The reaction SiCl4(g) → SiCl3* + Cl* (dissociative adsorption; SiCl3 goes to the C atom and Cl to the Si atom) at two bonded surface atoms (bare Si and bare C) on otherwise H-covered 4H-SiC(11-20) (1.07 nm² cell) was studied in transition-state theory on rev-vdW-DF2//r²SCAN+rVV10 (remark: r2SCAN+rVV10 missed its lab check on barriers), where its log10 of the number of barrier crossings per second per free site from the gas at 1 Torr, 1100 °C equals 1.0, its log10 of the number of barrier crossings per second per free site from the gas at 1 Torr, 1350 °C equals 1.2, its log10 of the number of barrier crossings per second per free site from the gas at 1 Torr, 1600 °C equals 1.3, its log10(k/s⁻¹) from the adsorbed state at 1100 °C equals 10.0 and its log10(k/s⁻¹) from the adsorbed state at 1350 °C equals 10.2.
The etch step (*Si)2(*SiH)SiH + H2O(g) → (*Si)(*SiH)SiH(OH) + *SiH (H2O breaking the Si-Si back bond) on H-terminated Si(100)-(2×1), one H per dimer atom (1.18 nm² surface cell) was studied in transition-state theory on ωB97M-V//r²SCAN+rVV10 (remark: r2SCAN+rVV10 missed its lab check on barriers), where its common logarithm of the reaction frequency per free site in s⁻¹ at 25 °C, gas supplied at 1 Torr equals -21.7, its common logarithm of the reaction frequency per free site in s⁻¹ at 250 °C, gas supplied at 1 Torr equals -11.4, its common logarithm of the reaction frequency per free site in s⁻¹ at 600 °C, gas supplied at 1 Torr equals -5.8, its log10(k/s⁻¹) from the adsorbed state at 25 °C equals -16.4 and its log10(k/s⁻¹) from the adsorbed state at 250 °C equals -4.7.
The etch step (*O)3SiH + HCl(g) → (*O)3SiCl + H2(g) (HCl replacing H) on α-cristobalite SiO2(101) at a single-silanol coverage of 4.9 groups/nm² (1.63 nm² surface cell) was studied in transition-state theory on r²SCAN+rVV10 (remark: this method missed its lab check on barriers), where its decadic logarithm of the barrier-crossing frequency per vacant site in s⁻¹ from the gas at 1 Torr and 25 °C equals -18.6, its decadic logarithm of the barrier-crossing frequency per vacant site in s⁻¹ from the gas at 1 Torr and 250 °C equals -9.5, its decadic logarithm of the barrier-crossing frequency per vacant site in s⁻¹ from the gas at 1 Torr and 600 °C equals -4.6, its log10(k/s⁻¹) for barrier crossing from the adsorbed state at 25 °C equals -16.4, its log10(k/s⁻¹) for barrier crossing from the adsorbed state at 250 °C equals -4.1 and its log10(k/s⁻¹) for barrier crossing from the adsorbed state at 600 °C equals 2.5.
Within transition-state theory on ωB97M-V//r²SCAN+rVV10, the reaction SiH4(g) → SiH3* + H* (dissociative adsorption; SiH3 goes to the P atom and H to the In atom) at the two atoms of one dimer (bare In and bare P) on adsorbate-free InP(001) in the 2×4 mixed-dimer structure (2.77 nm² surface cell) (remark: r2SCAN+rVV10 missed its lab check on barriers) is found to have a log10 of the number of barrier crossings per second per free site from the gas at 1 Torr, 400 °C of -2.8, a log10 of the number of barrier crossings per second per free site from the gas at 1 Torr, 550 °C of -1.7, a log10 of the number of barrier crossings per second per free site from the gas at 1 Torr, 700 °C of -0.9 and a log10(k/s⁻¹) from the adsorbed state at 400 °C of 4.7.
The etch step (*Ge)2SiF2 + HF(g) → (*Ge)SiF3 + *GeH (HF breaking the Si-Ge back bond; once the site has reacted with 1 HF) on Si0.5Ge0.5(100)-(2×1) with one H per dimer atom (one Si at the site coordinated before the step to F at 1.60 and 1.60 Å and Ge at 2.37 and 2.37 Å, 1.22 nm² simulation cell) was studied in transition-state theory on r²SCAN+rVV10 (remark: this method missed its lab check on barriers; a lower path may exist; one random arrangement of the alloy), where its common logarithm of the reaction frequency per free site in s⁻¹ at 25 °C, gas supplied at 1 Torr equals -13.7, its common logarithm of the reaction frequency per free site in s⁻¹ at 250 °C, gas supplied at 1 Torr equals -6.6, its common logarithm of the reaction frequency per free site in s⁻¹ at 600 °C, gas supplied at 1 Torr equals -2.7, its log10(k/s⁻¹) from the adsorbed state at 25 °C equals -8.8, its log10(k/s⁻¹) from the adsorbed state at 250 °C equals 0.1 and its log10(k/s⁻¹) from the adsorbed state at 600 °C equals 4.9.
The reaction SiH4(g) + H* → SiH3* + H2(g) (exchange with a surface group; the molecule's Si atom gives one of its own H atoms to the leaving group, and takes the surface's) at a surface Ge atom on hydrogen-covered germanium (111) surface (1.25 nm² surface cell) was studied in transition-state theory on RPBE//r²SCAN+rVV10 (remark: not checked against measurements), where its log10 of the number of barrier crossings per second per free site from the gas at 1 Torr, 300 °C equals -15.2, its log10 of the number of barrier crossings per second per free site from the gas at 1 Torr, 400 °C equals -12.1 and its log10 of the number of barrier crossings per second per free site from the gas at 1 Torr, 500 °C equals -9.7.
The etch step (*N)2(*NH)SiF + HF(g) → (*N)2SiF2···*NH2 (HF adding across the Si-N back bond (to *NH); biaxially strained by -2%) on (0001) surface of β-Si3N4 terminated by NH2 (6.0 nm⁻²) and NH (6.0 nm⁻²) (1.44 nm² surface cell) was studied in transition-state theory on HSE06-D3(BJ)//r²SCAN+rVV10 with a ωB97M-V cluster correction (remark: r2SCAN+rVV10 missed its lab check on barriers; a lower path may exist), where its decadic logarithm of the barrier-crossing frequency per vacant site in s⁻¹ from the gas at 1 Torr and 25 °C equals -12.9, its decadic logarithm of the barrier-crossing frequency per vacant site in s⁻¹ from the gas at 1 Torr and 250 °C equals -6.4, its decadic logarithm of the barrier-crossing frequency per vacant site in s⁻¹ from the gas at 1 Torr and 600 °C equals -2.9, its log10(k/s⁻¹) for barrier crossing from the adsorbed state at 25 °C equals -10.3, its log10(k/s⁻¹) for barrier crossing from the adsorbed state at 250 °C equals -0.8 and its log10(k/s⁻¹) for barrier crossing from the adsorbed state at 600 °C equals 4.1.
Within transition-state theory on RPBE//r²SCAN+rVV10, the ligand transfer F* + SiCl4 → Cl* + SiFCl3, which hands Cl to the added Al atom (originally bonded to 5 F; already with 1 Cl in place of as many F) on α-AlF3(01-12) with one added AlF3 unit (1.92 nm² cell) (remark: r2SCAN+rVV10 missed its lab check on barriers; a lower path may exist; the barrier may be largely the molecule's release from another site) is found to have a common logarithm of the reaction frequency per free site in s⁻¹ at 150 °C, gas supplied at 1 Torr of -19.9, a common logarithm of the reaction frequency per free site in s⁻¹ at 250 °C, gas supplied at 1 Torr of -15.8 and a common logarithm of the reaction frequency per free site in s⁻¹ at 350 °C, gas supplied at 1 Torr of -12.9.